When ordered Sc₀.₇₅In₀.₂₅N [C2/c] is calculated with SevenNet-0 (machine-learned potential), the energy measured from that of the C2/m ordering with an unlike-pair fraction of 42% is 0.816 meV atom⁻¹.
When ordered Mg₀.₇₅Zn₀.₂₅O [Cmmm] is calculated with rigid-ion Morse (force field), the energy measured from that of the C2/m ordering with an unlike-pair fraction of 42% is 0.262 meV atom⁻¹.